DFT results

At the rev-vdW-DF2 on r2SCAN+rVV10 geometries level, one Xe atom in amorphous SiO2 of low density (at one cell's bottleneck, in a ring of 8 Si and 8 O atoms, centred 2.7 Å from the nearest atom of the undisturbed glass, closest contact Xe to O 3.03 Å) (remark: not checked against measurements; the glass is a bond-switching model) shows a permeation activation energy EP (maximum along the most favorable pathway through the glass, measured from the free gas) of 0.50 eV and an activation energy for diffusion, from the most stable site to the top of the easiest path through the glass of 0.86 eV.

According to PBE0-D3(BJ) on r2SCAN+rVV10 geometries, one H2O molecule in hydrogenated amorphous silicon carbonitride (SiCN:H) with 39% H (modelled as Si36N22C28H54) (at one cell's bottleneck, in a ring of 13 Si, 10 C and 3 N atoms, centred 1.92 Å from the nearest atom of the undisturbed glass, closest contact H to H 1.95 Å) (remark: not checked against measurements; the glass is a bond-switching model; for the intact gas, which may also react with the glass) has a permeation activation energy EP (maximum along the most favorable pathway through the glass, measured from the free gas) of 0.18 eV and an activation energy for diffusion, from the most stable site to the top of the easiest path through the glass of 0.72 eV.

According to rev-vdW-DF2 on r2SCAN+rVV10 geometries, one triplet O2 molecule in Si27C18O45H54 supercell representing low-k OSG (SiCOH) with 2 terminal methyls per 3 Si (single-cell bottleneck, center-to-nearest-atom distance 1.87 Å in the pristine glass, closest approach 2.54 Å between O and H) (remark: not checked against measurements; the glass is a bond-switching model; the search can miss sites where the gas takes an electron or reacts; what the saddle joins is unconfirmed) has a permeation activation energy EP (maximum along the most favorable pathway through the glass, measured from the free gas) of 0.01 eV and an activation energy for diffusion, from the most stable site to the top of the easiest path through the glass of 0.15 eV.

At the r2SCAN+rVV10 level, one triplet O2 molecule in glassy Si4O5N2 (remark: not checked against measurements; a learned potential made the glass; the search can miss sites where the gas takes an electron or reacts) shows a permeation energy barrier ΔE_perm (top of the easiest pathway through the glass, with the free gas as zero), median value for 5 cells of 1.21 eV, an activation energy for permeation with ZPE correction (peak of the most favourable route through the glass, measured from the free gas, median across 5 cells) of 1.27 eV, a median diffusion barrier over 5 cells (highest point on the lowest-barrier path through the glass, relative to the lowest-energy site) of 1.52 eV and a diffusion activation barrier ED with zero-point vibrational energy (deepest well to the highest point on the easiest path through the amorphous matrix, median for 5 cells) of 1.56 eV.

According to r2SCAN+rVV10, one NH3 molecule in Si28B6P4O75 model of BPSG with three B and two P for every 14 Si (at the bottleneck window of one cell, a ring made up of 5 Si, 1 B, 1 P and 7 O, centered 2.14 Å from the nearest atom of the guest-free glass, shortest contact r(H···O) = 2.12 Å) (remark: not checked against measurements; the glass is a bond-switching model; a lower path may be missing) has a permeation activation energy EP (maximum along the most favorable pathway through the glass, measured from the free gas) of 0.30 eV, an activation energy for diffusion, from the most stable site to the top of the easiest path through the glass of 1.28 eV and a zero-point energy correction to the permeation barrier of 0.13 eV.